Simulation summary

slab model of the orthorhombic Pca21 ZrO2 (001) surface (free-standing, 6 cation layers), P ∥ c, 1×2 cell, 1 O²⁻ moved (P− face → P+ face) per 53 Å² / HSE06 on r²SCAN+rVV10 geometries (remark: this method missed its lab check; the k-mesh can miss a band edge) / ionisation potential from the bulk valence band maximum at the positively polarised face 8.16 eV / ionization energy from the bulk VBM at the negative polar surface 8.74 eV
slab model of the orthorhombic Pca21 HfO2 (001) surface (free-standing, 6 cation layers), polar axis along c, 1×2 cell, F⁻ adsorption on the positive face and F-for-O substitution on the negative face, 3 of each per 52 Å² cell / HSE06 on r²SCAN+rVV10 geometries (remark: not checked against measurements; it may have no barrier to the lower form; only metastable; the k-mesh can miss a band edge) / ionization energy at the positive polar face 8.41 eV / VBM depth below the vacuum level of the negative polar face 8.98 eV / P+ surface electron affinity 2.48 eV / EA of the negatively polarized surface 3.06 eV / theoretical VBM–CBM gap (counting any surface states) 5.9 eV
M-phase (P21/c) Hf0.5Zr0.5O2 (001) film with 6 layers of metal ions and vacuum on both sides, layered Hf/Zr ordering, 1 adsorbed HF per face, 27 Å² surface cell / one-shot HSE06 on r²SCAN+rVV10 orbitals and geometries (remark: not checked against measurements; sensitive to the arrangement of H; the k-mesh can miss a band edge) / ionisation potential referenced to the higher of the two faces' vacuum levels 8.68 eV / IP (surface with the lower vacuum level) 8.57 eV / χ (face with higher E_vac) 3.03 eV / electron affinity χ at the face with the lower vacuum level 2.92 eV / theoretical VBM–CBM gap (counting any surface states) 5.7 eV